Calculations on wurtzite gallium(III) phosphide ([0001]–[11-20] shear strain: +1.8%) with revPBE yield an energy relative to the unstrained cell of 0.888 meV/atom and a shear stress of 0.743 GPa. Calculations on La₂NiSnO₆ [#123] (lattice parameters set to La₂NiGeO₆ values) with DFT-PBEsol yield a density of states within about 0.2 eV of the Fermi level of 0.160 states/eV per atom and a spin polarisation near the Fermi level of 9.15 %. With DFT-PBEsol, we obtain for NbP (niobium monophosphide) [#109] a volume of 15.5 Å³ per atom. Calculations on rock-salt cadmium(II) oxide with PBE+U yield a bulk modulus of 140 GPa. Experiment gives CdO (Fm-3m) a bulk modulus of 148 GPa (monteponite, 298 K, isothermal, K' fixed at 4). With DFT-PBEsol, we obtain for Hf₂VN₃ [#164] (lattice parameters set to Hf₂ZrN₃ values) a density of states within about 0.2 eV of the Fermi level of 0.537 states/eV per atom. With DFT-PBEsol, we obtain for PdNiGeSi [Pmn21] (+0.8% biaxial strain in the (001) plane) a longest distance from Ge to its first shell of neighbours of 2.819 Å and a strain normal to the (001) plane of -0.825 %. With DFT-HSE06, we obtain for a sheet of PtTe2 an ionization potential of 5.06 eV. With PBE+U, we obtain for Na₃FeTi₇O₁₇ [#8] a volume of 12.6 Å³ per atom.